We ran r²SCAN on SrCu4TiO(PO4)4 [P4212] and found that its bulk modulus B0 is 84 GPa.